Crystal & Space group & Method & Lowest zone-center optical phonon frequency (negative if imaginary) [cm-1] \\
\hline
K2BaTa2O7 & I4/mmm & PBEsol & 68.72 \\